DFT results

DFT-r2SCAN gives the (11-20) face of Ta2MoN3 (P-6m2, hexagonal) (film 4.4 angstroms in thickness) a mean nearest-neighbour distance of 2.078 Å, a distance between the top and bottom atomic planes of the slab of 2.769 Å and a min. internuclear distance of 2.025 Å. DFT-HSE06 gives the (10-10) face of Ca2PbBr6 (P-31m, trigonal) (film 12.6 angstroms in thickness) a mean nearest-neighbour distance of 2.844 Å, a distance between the top and bottom atomic planes of the slab of 11.11 Å and a min. internuclear distance of 2.775 Å. DFT-HSE06 predicts that the (100) face of Rb2N3I (P4/mbm, tetragonal) (film 15.5 angstroms in thickness) has a mean nearest-neighbour distance of 2.236 Å, a distance between the top and bottom atomic planes of the slab of 13.89 Å and a min. internuclear distance of 1.160 Å. DFT-PBEsol gives the (110) face of WCr3 (Fm-3m, cubic) (film 6.2 angstroms in thickness) (remark: doubtful) a mean nearest-neighbour distance of 2.469 Å, a distance between the top and bottom atomic planes of the slab of 4.132 Å and a min. internuclear distance of 2.453 Å. HSE06+D3 predicts that a free-standing 2D crystal of SnTeS4 (C2/m, monoclinic) (3 monolayers) has a mean nearest-neighbour distance of 2.579 Å, a geometric thickness (center to center of the outermost atoms) of 15.33 Å and a mean layer spacing of 6.161 Å. DFT-PBEsol predicts that the (11-20) surface of Co2NiCu3 (P3m1) (7.4 Å film) has a mean nearest-neighbour distance of 2.376 Å, a distance between the top and bottom atomic planes of the slab of 6.158 Å and a min. internuclear distance of 2.283 Å. DFT-PBEsol predicts that the (100) surface of SmRh2B2C (I4/mmm) (3.8 Å film) has a mean nearest-neighbour distance of 1.841 Å, a distance between the top and bottom atomic planes of the slab of 1.865 Å and a min. internuclear distance of 1.469 Å. DFT-r2SCAN gives the (110) face of Sc2PdCu (P4/mmm, tetragonal) (film 4.6 angstroms in thickness) a mean nearest-neighbour distance of 2.613 Å, a distance between the top and bottom atomic planes of the slab of 2.367 Å and a min. internuclear distance of 2.595 Å. DFT-r2SCAN predicts that the (110) face of ScRhCoIn (F-43m, cubic) (film 6.6 angstroms in thickness) has a mean nearest-neighbour distance of 2.595 Å, a distance between the top and bottom atomic planes of the slab of 4.838 Å and a min. internuclear distance of 2.476 Å. DFT-r2SCAN predicts that the (110) face of YScPd2 (P4/mmm, tetragonal) (film 7.1 angstroms in thickness) has a mean nearest-neighbour distance of 2.799 Å, a distance between the top and bottom atomic planes of the slab of 5.028 Å and a min. internuclear distance of 2.680 Å. DFT-r2SCAN predicts that the (100) face of TiS (I41md, tetragonal) (film 11.2 angstroms in thickness) has a mean nearest-neighbour distance of 2.424 Å, a distance between the top and bottom atomic planes of the slab of 9.934 Å and a min. internuclear distance of 2.305 Å. DFT-r2SCAN predicts that the (110) face of NbW5Mo4 (P4/mmm, tetragonal) (film 6.7 angstroms in thickness) has a mean nearest-neighbour distance of 2.674 Å, a distance between the top and bottom atomic planes of the slab of 4.692 Å and a min. internuclear distance of 2.643 Å. DFT-r2SCAN gives the (101) face of Mg2Sc2Ir4B (I4/mmm, tetragonal) (film 14.0 angstroms in thickness) a mean nearest-neighbour distance of 2.277 Å, a distance between the top and bottom atomic planes of the slab of 13.16 Å and a min. internuclear distance of 2.054 Å. DFT-r2SCAN gives the (0001) face of NbGe2 (P6422, hexagonal) (film 13.5 angstroms in thickness) a mean nearest-neighbour distance of 2.623 Å, a distance between the top and bottom atomic planes of the slab of 11.61 Å and a min. internuclear distance of 2.572 Å. DFT-HSE06 predicts that the (001) face of Ra2PdO3 (Immm, orthorhombic) (film 13.5 angstroms in thickness) has a mean nearest-neighbour distance of 2.288 Å, a distance between the top and bottom atomic planes of the slab of 10.85 Å and a min. internuclear distance of 2.027 Å. DFT-r2SCAN predicts that the (100) face of Ta2Si (Pnma, orthorhombic) (film 6.7 angstroms in thickness) has a mean nearest-neighbour distance of 2.560 Å, a distance between the top and bottom atomic planes of the slab of 5.382 Å and a min. internuclear distance of 2.498 Å. DFT-PBEsol predicts that a (11-20)-oriented slab of CoCu2Al (about 8 Å thick, with tin in place of the outermost aluminum) has a mean nearest-neighbour distance of 2.408 Å, a geometric thickness (center to center of the outermost atoms) of 7.721 Å and a distance from a substituent to the closest unsubstituted atom of the slab of 2.591 Å. DFT-r2SCAN gives the (10-10) face of Ag2V3S6Se (P-62m, hexagonal) (film 4.7 angstroms in thickness) a mean nearest-neighbour distance of 2.297 Å, a distance between the top and bottom atomic planes of the slab of 3.616 Å and a min. internuclear distance of 2.164 Å. HSE06+D3 predicts that a free-standing 2D crystal of PtSSe (Cm, monoclinic) (2 monolayers) has a mean nearest-neighbour distance of 2.416 Å, a geometric thickness (center to center of the outermost atoms) of 7.788 Å and a mean layer spacing of 5.197 Å. DFT-r2SCAN predicts that the (110) face of Ti2NbIn (Fm-3m, cubic) (film 11.6 angstroms in thickness) has a mean nearest-neighbour distance of 2.772 Å, a distance between the top and bottom atomic planes of the slab of 9.539 Å and a min. internuclear distance of 2.734 Å. DFT-PBEsol gives the (101) face of BaMn2C2 (I4/mmm, tetragonal) (film 10.2 angstroms in thickness) a mean nearest-neighbour distance of 2.131 Å, a distance between the top and bottom atomic planes of the slab of 8.573 Å and a min. internuclear distance of 1.861 Å. DFT-r2SCAN predicts that a free-standing 2D crystal of InGa2V3C3Ge3 has a mean nearest-neighbour distance of 2.259 Å, a geometric thickness (center to center of the outermost atoms) of 5.001 Å, a unit-cell edge length a of 5.032 Å, an average distance from In to its 9 nearest neighbors of 2.937 Å and an average distance from Ga to its 9 nearest neighbors of 2.852 Å. HSE06+D3 predicts that a free-standing 2D crystal of WMo2Se3Te3 (Cm, monoclinic) (1-layer slab) has a mean nearest-neighbour distance of 2.573 Å, a geometric thickness (center to center of the outermost atoms) of 3.792 Å, a unit-cell edge length a of 3.378 Å and a b of 17.49 Å. DFT-r2SCAN predicts that the (001) face of YPo (Fm-3m, cubic) (film 6.2 angstroms in thickness) has a mean nearest-neighbour distance of 3.159 Å, a distance between the top and bottom atomic planes of the slab of 4.038 Å and a min. internuclear distance of 3.159 Å. DFT-HSE06 predicts that the (010) face of Cd3Zn2Se2Te3 (Imm2, orthorhombic) (film 8.7 angstroms in thickness) has a mean nearest-neighbour distance of 2.619 Å, a distance between the top and bottom atomic planes of the slab of 7.513 Å and a min. internuclear distance of 2.423 Å. DFT-PBEsol gives the (110) face of VPd (P4/mmm, tetragonal) (film 3.8 angstroms in thickness) a mean nearest-neighbour distance of 2.477 Å, a distance between the top and bottom atomic planes of the slab of 1.829 Å and a min. internuclear distance of 2.400 Å. DFT-r2SCAN gives the (100) face of MgGa2SiAs4 (I-42m, tetragonal) (film 11.5 angstroms in thickness) a mean nearest-neighbour distance of 2.422 Å, a distance between the top and bottom atomic planes of the slab of 11.37 Å and a min. internuclear distance of 2.344 Å. DFT-PBEsol gives the (11-20) surface of Ru2Ni3Cu2 (R3m) (5.2 Å film) a mean nearest-neighbour distance of 2.392 Å, a distance between the top and bottom atomic planes of the slab of 3.742 Å and a min. internuclear distance of 2.339 Å. DFT-HSE06 predicts that the (11-20) surface of Pb5Se2Te3 (R-3m) (6.7 Å film) has a mean nearest-neighbour distance of 2.894 Å, a distance between the top and bottom atomic planes of the slab of 4.774 Å and a min. internuclear distance of 2.653 Å. DFT-r2SCAN predicts that the (110) surface of HfTaW2Si2 (Fmm2) (6.5 Å film) has a mean nearest-neighbour distance of 2.577 Å, a distance between the top and bottom atomic planes of the slab of 4.769 Å and a min. internuclear distance of 2.508 Å. DFT-r2SCAN gives the (110) surface of Nb3Ru4Al (P4/mmm) (6.5 Å film) a mean nearest-neighbour distance of 2.616 Å, a distance between the top and bottom atomic planes of the slab of 4.590 Å and a min. internuclear distance of 2.550 Å. DFT-PBEsol gives a (100)-oriented slab of TaVMo (thickness t ≈ 8 Å (ordered-cell indices), Ti substitution at the outermost V sites) a mean nearest-neighbour distance of 2.595 Å, a geometric thickness (center to center of the outermost atoms) of 6.179 Å and a distance from a substituent to the closest unsubstituted atom of the slab of 2.639 Å.